{"formula": "CeRu4Sn6", "sg": "I-42m", "case": "(001) surface, 9.7 Å film", "xc": "SevenNet-l3i5 (machine-learned potential)", "E_surf [J m⁻²]": 0.99}
{"formula": "LiAgMoO4", "sg": "I-4", "case": "(100) surface, film 12.6 angstroms in thickness", "xc": "HSE06", "E_vac − E_VBM [eV]": 8.06}
{"formula": "Fr2Na3I5", "sg": "C2/m", "case": "(010) surface, film 7.4 angstroms in thickness", "xc": "HSE03", "theoretical minimum vertical band gap [eV]": 3.468}
{"formula": "Tl3Al3Se4Te2", "sg": "Cm", "xc": "PET-OMAD-S+D3(BJ) (machine-learned potential)", "mean atomic volume [Å³/atom]": 27.7}
{"formula": "Ca6La3Al2GaN3", "sg": "C2/m", "xc": "PBEsol", "near-Fermi-level density of states (DOS, window half-width ≈ 0.4 eV) [states/eV per atom]": 0.804, "ΔH_mix relative to Ca2LaAlN (P4/mmm) and Ca2LaGaN (P4/mmm) [meV/atom]": 0.361}
{"formula": "AlN", "sg": "P42/mnm", "case": "Sc substituting for Al, 1 in 32", "xc": "PBEsol", "theoretical largest spacing between adjacent energy levels near the Fermi level [eV]": 3.674, "theoretical HOMO-LUMO gap [eV]": 3.674, "experiment": "undoped AlN (wurtzite, P63mc): band gap = 6.28 eV (300 K)"}
{"formula": "B2 thorium monoantimonide", "xc": "v2-sregTM", "near-Fermi-level density of states (DOS, window half-width ≈ 0.2 eV) [states/eV per atom]": 0.992, "average Fermi velocity [10⁵ m/s]": 4.015}
{"formula": "TaMo3Se8", "sg": "Pm", "case": "2D form, layer count 2", "xc": "LDA", "work function φ [eV]": 5.44}
{"formula": "HfZrTaS6", "sg": "P312", "case": "2D form, layer number N = 1", "xc": "rev-vdW-DF2", "near-Fermi-level density of states (DOS, window half-width ≈ 0.2 eV) [states/eV per atom]": 0.432}
{"formula": "MoO2Cl2 (molybdenum dioxydichloride)", "case": "F_O center (site 2 of 2) in a sheet, 1/8 substitution", "xc": "N12", "CBM depth below vacuum [eV]": 5.83}
{"formula": "Ga2Al2P3Sb", "sg": "Amm2", "case": "neutral P vacancy (site 2 of 2), 32-atom cell", "xc": "r2SCAN", "avg. 1NN radial relaxation around the defect (+ outward, − inward) [Å]": -0.032, "largest host-atom relaxation distance [Å]": 0.322}
{"formula": "BaAg2SiSe2Te2", "sg": "Fmm2", "case": "(110) surface, 7.3 Å film", "xc": "r2SCAN", "theoretical minimum vertical band gap [eV]": 1.836}